DFT results

short-circuited Ag(110)/Pca2_1-Hf0.5Zr0.5O2(001)/Ag(110) heterostructure, 8-cation-layer film, cation-ordered, fcc Ag electrodes strained to the film's lattice, monodomain, sharp interfaces, polarization referenced to the cubic fluorite phase by RPBE on r²SCAN+rVV10 geometries (remark: not checked against measurements; the electrode is strained by up to 6.8%; an electrode reconstructed) => internal electric field along the film normal (positive along the polarization) -2.7 MV/cm
short-circuited Cr(111)/wurtzite AlN(0001)/Cr(111) capacitor, MFM stack with abrupt interfaces, single-domain FE of 8 cation layers, BCC chromium strained to the FE lattice by PBEsol on r²SCAN+rVV10 geometries (remark: not checked against measurements; an electrode reconstructed) => internal electric field along the film normal (positive along the polarization) 2.3 MV/cm
short-circuited Pt(111)/wurtzite Al0.67Sc0.33N(0001)/Pt(111) capacitor, N = 8 cation planes, ordered alloy, minority cation in zigzag chains, fcc Pt strained to the film, abrupt monodomain model, Nb monolayer substituted for the interfacial electrode plane at the top, polarization directed at the top interface by RPBE on r²SCAN+rVV10 geometries (remark: not checked against measurements; an electrode reconstructed) => internal electric field along the film normal (positive along the polarization) -0.8 MV/cm
shorted FeCAP made of (001)-oriented Pca21 Hf0.5Zr0.5O2 and (100)-oriented, oxygen-terminated IrO2 electrodes, 8 cation planes thick, ordered alloy, rutile IrO2 strained to fit the film, abrupt single-domain model, polarization counted from cubic fluorite, with 1/2 O added for each outermost cation at its top interface, polarized toward the top interface by PBEsol on r²SCAN+rVV10 geometries (remark: not checked against measurements; an electrode reconstructed) => internal electric field along the film normal (positive along the polarization) 3.9 MV/cm
metal-ferroelectric-metal stack of (111)-oriented Pca2_1 Hf0.5Zr0.5O2 and Pt(111) electrodes at zero bias, 6 cation planes thick, ordered alloy, fcc Pt strained to fit the film, abrupt single-domain model, polarization counted from cubic fluorite, with 1/2 O removed for each outermost cation at its top interface, polarized away from the top interface by r²SCAN+rVV10 (remark: not checked against measurements) => internal electric field along the film normal (positive along the polarization) 1.5 MV/cm
short-circuited WN/wz-Al0.86B0.14N/WN heterostructure (W-terminated electrodes, all layers (0001)-oriented), 8 cation layers, chemically ordered alloy with zigzag chains of the minority cation, NiAs-structured WN strained to fit the film, single ferroelectric domain by TASK on r²SCAN+rVV10 geometries (remark: not checked against measurements; the electrode is strained by up to 5.5%; an interface reacted) => internal electric field along the film normal (positive along the polarization) 1.7 MV/cm
short-circuited W(110)/Pca2_1-Hf0.5Zr0.5O2(001)/W(110) heterostructure, 8 cation monolayers, ordered alloy, bcc W adapted to the film's in-plane lattice, sharp single-domain model, polarization taken relative to cubic fluorite, top interface with all outermost cations substituted by V and 1/2 additional O per outermost cation, polarization pointing from the top interface toward the bottom by RPBE on r²SCAN+rVV10 geometries (remark: not checked against measurements; sensitive to spin) => internal electric field along the film normal (positive along the polarization) 0.0 MV/cm
wurtzite Al0.86B0.14N(0001) film sandwiched between Ti-terminated TiN(111) electrodes under short-circuit conditions, 8 cation layers thick, ordered alloy with zigzag minority-cation chains, rock-salt TiN strained to match the film, single domain by TASK on r²SCAN+rVV10 geometries (remark: not checked against measurements; an interface reacted) => internal electric field along the film normal (positive along the polarization) 3.5 MV/cm
short-circuited Pt(111)/wurtzite AlN(0001)/Pt(111) capacitor, 8 cation planes thick, fcc Pt strained to fit the film, abrupt single-domain model, with 1/3 H added for each outermost cation at its top interface, polarized toward the top interface by RPBE on r²SCAN+rVV10 geometries (remark: not checked against measurements; an electrode reconstructed) => internal electric field along the film normal (positive along the polarization) -0.6 MV/cm
shorted capacitor of wurtzite Al0.67Sc0.33N (0001) on Pt(111) and under Zr-ended ZrN(111), 8 cation planes thick, ordered alloy with zigzag chains of the rarer cation, fcc Pt and rock-salt ZrN strained to fit the film, abrupt single-domain model, polarized toward the top interface by r²SCAN+rVV10 (remark: not checked against measurements) => internal electric field along the film normal (positive along the polarization) -7.4 MV/cm
short-circuited Mo(110)/Pca2_1-Hf0.5Zr0.5O2(001)/Mo(110) heterostructure, thickness 8 cation planes, ordered alloy, bcc Mo electrodes strained onto the film, abrupt single-domain, P with respect to cubic fluorite, top interface with its first electrode layer replaced by Nb, P directed away from the top by RPBE on r²SCAN+rVV10 geometries (remark: not checked against measurements) => internal electric field along the film normal (positive along the polarization) 3.2 MV/cm
zero-bias (short-circuit) capacitor with Rh(110) contacts on both sides of a P21/c HfO2(001) layer, 8 cation planes thick, polar-phase lattice imposed, twofold axis a aligned with the polar phase's long axis, fcc rhodium strained to the film, atomically sharp single-domain model by PBEsol on r²SCAN+rVV10 geometries (remark: not checked against measurements) => magnitude of the normal component of the electric field within the film 0.0 MV/cm
short-circuited Mo(110)/wurtzite Al0.67Sc0.33N(0001)/Mo(110) capacitor, 8 cation planes thick, ordered alloy with zigzag chains of the rarer cation, at -1% biaxial strain, bcc Mo strained to fit the film, abrupt single-domain model by LDA on r²SCAN+rVV10 geometries (remark: not checked against measurements; the electrode is strained by up to 5.3%) => internal electric field along the film normal (positive along the polarization) -0.6 MV/cm
a shorted capacitor of tetragonal (P4mm) BaTiO3 (001) between Ir(001) electrodes, 17 cation planes thick, ending in BaO, fcc Ir strained to fit the film, abrupt single-domain model by self-consistent HSE06 on r²SCAN+rVV10 geometries (remark: not checked against measurements; carriers spilled into the film in r2SCAN+rVV10, so barriers and fields reflect a pinned band edge, not the interface; a hybrid is unreliable in the metal) => internal electric field along the film normal (positive along the polarization) 4.0 MV/cm
shorted capacitor of wurtzite Al0.67Sc0.33N (0001) on Mo(110) and under Ru(0001), 8 cation planes thick, ordered alloy with zigzag chains of the rarer cation, bcc Mo and hcp Ru strained to fit the film, abrupt single-domain model, polarized away from the top interface by r²SCAN+rVV10 (remark: not checked against measurements) => internal electric field along the film normal (positive along the polarization) -1.2 MV/cm
short-circuited W(110)/Pca2_1-ZrO2(001)/W(110) heterostructure, 10 cation layers thick, bcc W strained to match the film, single domain with abrupt interfaces, polarization relative to cubic fluorite by LDA on r²SCAN+rVV10 geometries (remark: not checked against measurements) => internal electric field along the film normal (positive along the polarization) 1.1 MV/cm
short-circuited W(110)/Pca2_1-HfO2(001)/W(110) heterostructure, 8 cation planes thick, bcc W strained to fit the film, abrupt single-domain model, polarization counted from cubic fluorite, with 1/2 O added and 1/2 H added for each outermost cation at its top interface, polarized away from the top interface by TASK on r²SCAN+rVV10 geometries (remark: not checked against measurements) => internal electric field along the film normal (positive along the polarization) 1.6 MV/cm
shorted FeCAP made of (001)-oriented Pca21 Hf0.5Zr0.5O2 and (111)-oriented, carbon-terminated TaC electrodes, 8 cation planes thick, ordered alloy, rock-salt TaC strained to fit the film, single domain, polarization counted from cubic fluorite by TASK on r²SCAN+rVV10 geometries (remark: not checked against measurements; an electrode reconstructed; an interface reacted) => internal electric field along the film normal (positive along the polarization) 3.2 MV/cm
shorted FeCAP made of (001)-oriented Pca21 HfO2 and (111)-oriented, carbon-terminated TaC electrodes, 8 cation planes thick, rock-salt TaC strained to fit the film, single domain, polarization counted from cubic fluorite by LDA on r²SCAN+rVV10 geometries (remark: not checked against measurements; an electrode reconstructed; an interface reacted) => internal electric field along the film normal (positive along the polarization) 4.7 MV/cm
zero-bias (short-circuit) capacitor with Rh(110) contacts on both sides of a P21/c Hf0.5Zr0.5O2(001) layer, 8 cation planes thick, ordered alloy, clamped to the polar phase's lattice, twofold axis a along the polar phase's long axis, fcc Rh strained to fit the film, abrupt single-domain model by PBEsol on r²SCAN+rVV10 geometries (remark: not checked against measurements) => magnitude of the normal component of the electric field within the film 0.2 MV/cm